Computed values

[r2SCAN+rVV10] wurtzite AlN alloyed with Er at 16.7% of the cation sites, stress-free, one quasi-random Al40Er8N48 cell: mean Z*⊥(Al), perpendicular to c = 2.58 e, mean Z*zz of Al (z ∥ c) = 2.71 e, mean Z*⊥(Er), perpendicular to c = 3.02 e, mean Z*zz of Er (z ∥ c) = 3.28 e, mean Z*⊥(N), perpendicular to c = -2.65 e, mean Z*zz of N (z ∥ c) = -2.80 e
[r2SCAN+rVV10] wurtzite Al0.75Sc0.25N with Zn on 8.33% of the cation sites and Ti on 8.33% of the cation sites, stress-free, one quasi-random Al28Sc12Ti4Zn4N48 cell: mean Z*⊥(Al), perpendicular to c = 2.66 e, mean Z*zz of Al (z ∥ c) = 2.80 e, mean Z*⊥(Ti), perpendicular to c = 3.51 e, mean Z*zz of Ti (z ∥ c) = 3.95 e, mean Z*⊥(Sc), perpendicular to c = 3.07 e, mean Z*zz of Sc (z ∥ c) = 3.35 e
[r2SCAN+rVV10] wurtzite-type AlN with calcium substituted on 12.5% and germanium on 12.5% of the cation sites, stress-free, one quasi-random Al36Ca6Ge6N48 cell: mean Z*⊥(Al), perpendicular to c = 2.58 e, mean Z*zz of Al (z ∥ c) = 2.69 e, mean Z*⊥(Ge), perpendicular to c = 3.05 e, mean Z*zz of Ge (z ∥ c) = 3.14 e, mean Z*⊥(Ca), perpendicular to c = 2.14 e, mean Z*zz of Ca (z ∥ c) = 2.17 e
[r2SCAN+rVV10] wurtzite-type AlN with zinc substituted on 16.7% and titanium on 16.7% of the cation sites, (0001) film at +2% biaxial strain, one quasi-random Al32Zn8Ti8N48 cell: mean Z*⊥(Al), perpendicular to c = 2.68 e, mean Z*zz of Al (z ∥ c) = 2.84 e, mean Z*⊥(Zn), perpendicular to c = 1.89 e, mean Z*zz of Zn (z ∥ c) = 2.04 e, mean Z*⊥(Ti), perpendicular to c = 3.49 e, mean Z*zz of Ti (z ∥ c) = 3.94 e
[r2SCAN+rVV10] wurtzite AlN with Ca on 16.7% of the cation sites and Si on 16.7% of the cation sites, (0001) film at -1% biaxial strain, one quasi-random Al32Ca8Si8N48 cell: mean Z*⊥(Al), perpendicular to c = 2.58 e, mean Z*zz of Al (z ∥ c) = 2.70 e, mean Z*⊥(Ca), perpendicular to c = 2.21 e, mean Z*zz of Ca (z ∥ c) = 2.21 e, mean Z*⊥(Si), perpendicular to c = 3.10 e, mean Z*zz of Si (z ∥ c) = 3.17 e
[r2SCAN+rVV10] monoclinic (P21/c) Hf0.5Zr0.5O2 with Al on 6.25% of the cation sites, Si on 3.12% of the cation sites and compensating vacancies on 1.56% of the O sites, stress-free, one quasi-random Zr15Hf14Al2SiO63 cell: average dynamical charge of Al, Born (transverse) = 3.39 e, average dynamical charge of Hf, Born (transverse) = 5.10 e, average dynamical charge of Zr, Born (transverse) = 5.19 e, average dynamical charge of Si, Born (transverse) = 3.72 e, average dynamical charge of O, Born (transverse) = -2.54 e
[r2SCAN+rVV10] wurtzite Al0.67Sc0.33N alloyed with La at 16.7% of the cation sites, (0001) film at -2% biaxial strain, one quasi-random Al24Sc16La8N48 cell: mean Z*⊥(Al), perpendicular to c = 2.67 e, mean Z*zz of Al (z ∥ c) = 2.70 e, mean Z*⊥(Sc), perpendicular to c = 3.11 e, mean Z*zz of Sc (z ∥ c) = 3.36 e, mean Z*⊥(La), perpendicular to c = 3.92 e, mean Z*zz of La (z ∥ c) = 3.98 e
[r2SCAN+rVV10] AlN (wurtzite), Zr content 6.25% of cation sites, compensating cation vacancies 2.08% of cation sites, (0001) film at +1% biaxial strain, one quasi-random Al44Zr3N48 cell: mean Z*⊥(Al), perpendicular to c = 2.57 e, mean Z*zz of Al (z ∥ c) = 2.75 e, mean Z*⊥(Zr), perpendicular to c = 3.71 e, mean Z*zz of Zr (z ∥ c) = 4.27 e, mean Z*⊥(N), perpendicular to c = -2.59 e, mean Z*zz of N (z ∥ c) = -2.79 e